DFT results

DFT (r2SCAN) gives Mn_Rh at the (111) intrinsic stacking fault in Rh (Fm-3m, no. 225) a Q_Bader(Mn), site nearest the fault plane of 0.90 e, a nearest-neighbour distance of Mn at the site closest to the fault plane of 2.683 Å, a Bader charge of Mn far from the fault of 0.90 e, a dNN(Mn) far from the fault of 2.68 Å and a V_rel (far from the fault) of 0.0 Å3.
r2SCAN+rVV10 predicts that single Mn atom on freestanding monolayer 1H-WS2 with one W and three adjacent S atoms removed from the upper face (adsorbed state for incidence from below) has a Bader charge of Mn of 0.84 e, a m_Hirshfeld(Mn) of 3.16 μ_B, a total spin moment of the cell of 1 μ_B, a minimum Mn–S distance of 2.27 Å and a minimum Mn–W distance of 3.05 Å.